DFT results

With LAK with a full core hole on r2SCAN geometries, we obtain for an O atom (neighbours Ga at 1.88 Å (which has 4 O), Ga at 2.03 Å (5 O), In at 2.12 Å (5 O); 2.09 Å from the defect) at an O vacancy (charge +2; the missing O was bonded to 1 In, 1 Ga and 2 Zn; nearest metals Ga at 1.9 Å, In at 2.1 Å, Zn at 2.5 Å, Zn at 2.5 Å and In at 3.7 Å) in a-InGaZnO<sub>4</sub> (cooling rate 3 K/ps) (remark: such values missed their lab check; a learned potential made the glass) a shift of the onset of the O K-edge absorption (relative to the same atom without the defect) of -0.27 eV and a shift of the centroid of the O K-edge absorption (relative to the same atom without the defect) of 0.01 eV. Calculations on the O atom (of those within 4 Å) whose 1s level changes most at an O vacancy (charge 0) in amorphous In-Zn mixed oxide with a molar In-to-Zn ratio of 1:2 with LAK with a full core hole on r2SCAN geometries (remark: such values missed their lab check; a learned potential made the glass; some sites may ionize in a larger cell; some sites aren't minima in HSE06; some sites include a lasting rearrangement of the glass) yield a shift of the onset of the O K-edge absorption (relative to the same atom without the defect, mean over the 8 sites where it's bonded to 2 In and 2 Zn) of -0.32 eV, a shift of the onset of the O K-edge absorption (relative to the same atom without the defect, mean over the 3 sites where it's bonded to 1 In and 2 Zn) of -0.11 eV, a shift of the onset of the O K-edge absorption (relative to the same atom without the defect, mean over the 9 sites where it's bonded to 1 In and 3 Zn) of -0.27 eV, a shift of the centroid of the O K-edge absorption (relative to the same atom without the defect, mean over 26 sites) of 0.01 eV, a shift of the centroid of the O K-edge absorption (relative to the same atom without the defect, lowest of 26 sites) of -0.23 eV and a shift of the centroid of the O K-edge absorption (relative to the same atom without the defect, highest of 26 sites) of 0.35 eV. Calculations on an O atom (neighbours Ga at 1.89 Å (which has 4 O), Ga at 1.94 Å (4 O), In at 2.39 Å (6 O); 3.24 Å from the defect) at an O vacancy (charge 0; the missing O was bonded to 1 In and 2 Ga; nearest metals In at 1.7 Å, Ga at 1.8 Å, Ga at 2.5 Å, Ga at 3.3 Å and In at 3.4 Å) in amorphous In-Ga mixed oxide with a molar In-to-Ga ratio of 2:1 with LAK with a full core hole on r2SCAN geometries (remark: such values missed their lab check; a learned potential made the glass; includes a lasting rearrangement of the glass) yield a shift of the onset of the O K-edge absorption (relative to the same atom without the defect) of 0.41 eV and a shift of the centroid of the O K-edge absorption (relative to the same atom without the defect) of -0.31 eV. Calculations on an O atom (neighbours Zn at 2.00 Å (which has 4 O), In at 2.11 Å (5 O), In at 2.19 Å (6 O), In at 2.41 Å (5 O); 3.24 Å from the defect) at an O vacancy (charge 0; the missing O was bonded to 3 In; nearest metals In at 1.7 Å, In at 1.8 Å, In at 2.1 Å, In at 3.5 Å and In at 3.8 Å) in amorphous In-Zn mixed oxide with a molar In-to-Zn ratio of 5:1 with r2SCAN with half a core hole (remark: such values missed their lab check; a learned potential made the glass; it may ionize in a larger cell) yield a shift of the onset of the O K-edge absorption (relative to the same atom without the defect) of -0.07 eV and a shift of the centroid of the O K-edge absorption (relative to the same atom without the defect) of -0.04 eV. Calculations on an O atom (of a hydroxyl; neighbours In at 2.16 Å (which has 6 O), In at 2.45 Å (6 O); H at 0.970 Å; 0.97 Å from the defect) at interstitial H (charge +1; as a hydroxyl; nearest metals In at 2.5 Å, In at 2.7 Å, Ga at 3.0 Å, In at 3.2 Å and In at 3.3 Å) in amorphous 1:4:1 indium-gallium-zinc oxide with r2SCAN with half a core hole (remark: such values missed their lab check; a learned potential made the glass) yield a shift of the onset of the O K-edge absorption (relative to the same atom without the defect) of 1.79 eV and a shift of the centroid of the O K-edge absorption (relative to the same atom without the defect) of 0.77 eV. Calculations on an O atom (of a hydroxyl; neighbours Zn at 1.96 Å (which has 4 O), Zn at 2.00 Å (4 O), Zn at 2.21 Å (4 O); H at 0.979 Å; 0.98 Å from the defect) at interstitial H (charge +1; as a hydroxyl; nearest metals Zn at 2.4 Å, Zn at 2.4 Å, Zn at 2.6 Å, Ga at 2.8 Å and Zn at 2.8 Å) in amorphous 1:3:6 indium-gallium-zinc oxide with r2SCAN with a full core hole (remark: such values missed their lab check; a learned potential made the glass; includes a lasting rearrangement of the glass) yield a shift of the onset of the O K-edge absorption (relative to the same atom without the defect) of 2.26 eV and a shift of the centroid of the O K-edge absorption (relative to the same atom without the defect) of 0.59 eV. With r2SCAN with half a core hole, we obtain for an O atom (of a hydroxyl; neighbours Ga at 2.10 Å (which has 6 O), In at 2.29 Å (6 O), Zn at 2.32 Å (5 O); H at 0.989 Å; 0.99 Å from the defect) at interstitial H (charge +1; as a hydroxyl; nearest metals Ga at 2.5 Å, Zn at 2.6 Å, Zn at 2.8 Å, In at 2.9 Å and In at 2.9 Å) in amorphous 2:3:1 indium-gallium-zinc oxide (remark: such values missed their lab check; a learned potential made the glass) a shift of the onset of the O K-edge absorption (relative to the same atom without the defect) of 2.01 eV and a shift of the centroid of the O K-edge absorption (relative to the same atom without the defect) of 0.97 eV. Calculations on an O atom (neighbours In at 2.15 Å (which has 5 O), In at 2.17 Å (5 O), In at 2.27 Å (6 O), In at 2.38 Å (6 O); 2.65 Å from the defect) at an O vacancy (charge +2; the missing O was bonded to 4 In; nearest metals In at 2.2 Å, In at 2.4 Å, In at 2.5 Å, In at 2.8 Å and Zn at 3.3 Å) in amorphous 3:1:1 indium-gallium-zinc oxide with r2SCAN with a full core hole (remark: such values missed their lab check; a learned potential made the glass; includes a lasting rearrangement of the glass) yield a shift of the onset of the O K-edge absorption (relative to the same atom without the defect) of -0.38 eV and a shift of the centroid of the O K-edge absorption (relative to the same atom without the defect) of -0.33 eV. Calculations on an O atom (of a hydroxyl; neighbours In at 2.23 Å (which has 5 O), In at 2.25 Å (5 O), In at 2.29 Å (6 O); H at 0.993 Å; 0.99 Å from the defect) at interstitial H (charge +1; as a hydroxyl; nearest metals Zn at 2.3 Å, In at 2.6 Å, In at 2.7 Å, In at 2.8 Å and In at 3.0 Å) in amorphous In-Zn mixed oxide with a molar In-to-Zn ratio of 2:1 with r2SCAN with a full core hole (remark: such values missed their lab check; a learned potential made the glass) yield a shift of the onset of the O K-edge absorption (relative to the same atom without the defect) of 1.96 eV and a shift of the centroid of the O K-edge absorption (relative to the same atom without the defect) of 1.13 eV. With r2SCAN with half a core hole, we obtain for an O atom (of a hydroxyl; neighbours Ga at 1.84 Å (which has 4 O), Ga at 1.95 Å (5 O); H at 0.977 Å; 0.98 Å from the defect) at interstitial H (charge +1; as a hydroxyl; nearest metals Ga at 2.4 Å, Ga at 2.4 Å, Ga at 2.8 Å, Zn at 2.9 Å and Ga at 3.0 Å) in amorphous Ga-Zn oxide (Ga:Zn = 5:1) (remark: such values missed their lab check; a learned potential made the glass) a shift of the onset of the O K-edge absorption (relative to the same atom without the defect) of 3.07 eV and a shift of the centroid of the O K-edge absorption (relative to the same atom without the defect) of 1.79 eV. Calculations on an O atom (neighbours Ga at 1.84 Å (which has 4 O), Zn at 1.90 Å (3 O), Zn at 1.95 Å (4 O); 2.86 Å from the defect) at an O vacancy (charge 0; the missing O was bonded to 4 Zn; nearest metals Zn at 1.6 Å, Zn at 1.7 Å, Zn at 1.7 Å, Zn at 2.0 Å and Zn at 3.1 Å) in amorphous Ga-Zn mixed oxide with a molar Ga-to-Zn ratio of 1:5 with r2SCAN with half a core hole (remark: such values missed their lab check; a learned potential made the glass) yield a shift of the onset of the O K-edge absorption (relative to the same atom without the defect) of -0.26 eV and a shift of the centroid of the O K-edge absorption (relative to the same atom without the defect) of -0.08 eV. With LAK with a full core hole on r2SCAN geometries, we obtain for an O atom (of a hydroxyl; neighbours In at 2.16 Å (which has 5 O), In at 2.29 Å (6 O), In at 2.46 Å (6 O); H at 0.972 Å; 0.97 Å from the defect) at interstitial H (charge +1; as a hydroxyl; nearest metals In at 2.7 Å, In at 2.7 Å, In at 2.7 Å, In at 3.2 Å and In at 3.2 Å) in amorphous 10:1:1 indium-gallium-zinc oxide (remark: such values missed their lab check; a learned potential made the glass; the structure isn't a minimum in HSE06) a shift of the onset of the O K-edge absorption (relative to the same atom without the defect) of 2.37 eV and a shift of the centroid of the O K-edge absorption (relative to the same atom without the defect) of 0.78 eV. Calculations on an O atom (of a hydroxyl; neighbours Ga at 2.03 Å (which has 5 O), Ga at 2.10 Å (5 O), In at 2.31 Å (6 O); H at 0.971 Å; 0.97 Å from the defect) at interstitial H (charge +1; as a hydroxyl; nearest metals Ga at 2.5 Å, In at 2.6 Å, Ga at 2.6 Å, Ga at 2.7 Å and In at 2.8 Å) in amorphous In-Ga mixed oxide with a molar In-to-Ga ratio of 1:1 with LAK with a full core hole on r2SCAN geometries (remark: such values missed their lab check; a learned potential made the glass; includes a lasting rearrangement of the glass) yield a shift of the onset of the O K-edge absorption (relative to the same atom without the defect) of 1.22 eV and a shift of the centroid of the O K-edge absorption (relative to the same atom without the defect) of 0.94 eV. With r2SCAN with a full core hole, we obtain for an O atom (neighbours Ga at 1.83 Å (which has 4 O), Ga at 1.92 Å (4 O), Ga at 1.98 Å (5 O); 1.82 Å from the defect) at an O vacancy (charge +2; the missing O was bonded to 3 Ga; nearest metals Ga at 2.0 Å, Ga at 2.2 Å, Ga at 2.6 Å, Ga at 3.1 Å and Ga at 3.4 Å) in amorphous form of Ga<sub>2</sub>O<sub>3</sub> (remark: such values missed their lab check; a learned potential made the glass) a shift of the onset of the O K-edge absorption (relative to the same atom without the defect) of 0.20 eV and a shift of the centroid of the O K-edge absorption (relative to the same atom without the defect) of -0.12 eV.